Compound, Symmetry, System, Method, Remark, Result
Pd2Te2SeS, P21, "neutral S vacancy, 24-atom cell, from the pure elements", rev-vdW-DF2, doubtful: it includes the strain energy of another functional's geometry, formation enthalpy 1.80 eV
Ti2HfN, "Cmmm, no. 65", "Pb incorporated on the Ti sublattice (Pb_Ti), 1 out of 18", PBEsol, -, DOS near E_F (about ±0.4 eV) 0.593 states/eV per atom
ZrPd2Zn2, -, "(100) film, about 11 Å thick (on the ordered crystal's own axes), with Pt for the outermost Pd", HSE06, -, vacuum work function 4.53 eV
VPd3, Pm-3m, "Y substituting for V, 1 in 8", r2SCAN, -, a 3.906 Å; mean dopant-site bond length (CN = 12) 2.842 Å; lattice volume change on a per-atom basis 1.901 %
AuZr2Ge2, "P4/mbm, no. 127", "(100) slab, 3.4 Å slab", r2SCAN, -, DOS near E_F (about ±0.2 eV) 0.780 states/eV per atom
AuRu2Y3, "P4/mmm, no. 123", "Cd incorporated on the Au sublattice (Cd_Au), 1 out of 4", HSE06, doubtful: it includes the strain energy of another functional's geometry, substitution energy E_sub 1.04 eV
hafnium triselenide, "P21/m, no. 11", "Be incorporated on the Se sublattice (Be_Se) (site 3 of 3), 1 out of 24", rVV10, doubtful, substitution energy E_sub 1.41 eV
FeNi6, R-3, "(10-11) surface, 4.1 Å film", HISS, doubtful, spin polarization around the Fermi energy -10.17 %
AlZnCuNi, "F-43m, no. 216", "(110) slab, 4.1 Å slab", PET-OMat-S (machine-learned potential), -, E_surf 1.29 J/m^2
Y2LaMg2, "Cmcm, no. 63", "(001) slab, 5.5 Å slab", HSE06, -, DOS near E_F (about ±0.2 eV) 0.880 states/eV per atom
Ru2Ni3Al5, Cmmm, -, vdW-DF3-opt2, -, DOS near E_F (about ±0.4 eV) 0.441 states/eV per atom
Al2Zn2Au5, "C2/m, no. 12", "(001) slab, 5.2 Å slab", PBEsol, -, DOS near E_F (about ±0.2 eV) 0.284 states/eV per atom